Compound & Symmetry & Case & Functional & Result \\
\hline
Y2Ge & P-62m & (10-10) surface & DFT-PBEsol & surface formation energy 1.1 J/m² \\
(10-14) NaBiSe$_{2}$ surface & R-3m, #166 & - & DFT-r2SCAN & surface formation energy 0.3 J/m² \\
ordered ZrGe$_{0.125}$Si$_{0.875}$ & P-1, #2 & - & DFT-r2SCAN & total magnetic moment per atom 0.0 μ_B/atom \\
Sc$_{4}$PtTe & P2$_{1}$/m, #11 & - & DFT-r2SCAN & calculated density 6.34 g/cm^3; energy above the convex hull of competing phases 38 meV/atom; cohesive energy 4.95 eV atom⁻¹; N(E$_{F}$) 0.67 per eV per atom \\